Task: estimate the PBE result for InGaAsSb [R3m] (at 4 GPa) (remark: without LO-TO splitting).
Answer: top zone-centre optical mode 251 cm⁻¹